Calculated properties

* tetragonal Ti-Nb-Co compound Ti4NbCo5 [P4/mmm, No. 123]: r²SCAN elastic constant C11 275 GPa, elastic constant C12 104 GPa, elastic constant C13 117 GPa, elastic constant C33 268 GPa, elastic constant C44 89.5 GPa, elastic constant C66 86.3 GPa
* Ba3SmRu2O9 [P63/mmc]: r²SCAN elastic constant C11 205 GPa, elastic constant C12 81.2 GPa, elastic constant C13 92.6 GPa, elastic constant C33 200 GPa, elastic constant C44 34.6 GPa
* orthorhombic beryllium tin nitride (BeSnN2) [Pna2_1, No. 33]: r²SCAN elastic constant C11 306 GPa, elastic constant C12 106 GPa, elastic constant C13 91.2 GPa, elastic constant C22 312 GPa, elastic constant C23 83.5 GPa, elastic constant C33 344 GPa
* orthorhombic potassium palladium phosphide (K2PdP2) [Cmcm, No. 63]: r2SCAN+rVV10 elastic constant C44 21.3 GPa, elastic constant C55 8.2 GPa, elastic constant C66 19.5 GPa
* hexagonal Hf-Ni-Al compound HfNiAl [P-62m, No. 189]: r²SCAN elastic constant C11 263 GPa, elastic constant C12 80.6 GPa, elastic constant C13 132 GPa, elastic constant C33 203 GPa, elastic constant C44 122 GPa
* orthorhombic AsPO4 [Pnma, No. 62]: r2SCAN+rVV10 elastic constant C11 53.3 GPa, elastic constant C12 27.2 GPa, elastic constant C13 16.0 GPa, elastic constant C22 218 GPa, elastic constant C23 48.3 GPa, elastic constant C33 47.8 GPa
* Mn2Pd8Te [C2/m]: r²SCAN elastic constant C44 62.5 GPa, elastic constant C55 26.0 GPa, elastic constant C66 53.7 GPa, elastic constant C15 -20.8 GPa, elastic constant C25 -5.2 GPa, elastic constant C35 14.6 GPa
* Ba2GeN2 [Cmce]: r²SCAN elastic constant C44 20.2 GPa, elastic constant C55 11.5 GPa, elastic constant C66 19.9 GPa
* Ba2Fe7O18 [P-1]: r2SCAN+U elastic constant C11 202 GPa, elastic constant C12 92.1 GPa, elastic constant C13 75.4 GPa, elastic constant C22 210 GPa, elastic constant C23 91.3 GPa, elastic constant C33 189 GPa
* monoclinic Ba-Ca-Mg compound Ba8Ca2Mg [C2/m, No. 12]: r²SCAN elastic constant C46 -2.1 GPa
* orthorhombic calcium vanadium nitride (Ca2VN3) [Cmc2_1, No. 36]: r²SCAN elastic constant C44 71.2 GPa, elastic constant C55 64.0 GPa, elastic constant C66 25.2 GPa
* monoclinic SrKB5O9 [P2_1/c, No. 14]: r²SCAN elastic constant C11 150 GPa, elastic constant C12 29.6 GPa, elastic constant C13 31.2 GPa, elastic constant C22 56.3 GPa, elastic constant C23 30.4 GPa, elastic constant C33 79.1 GPa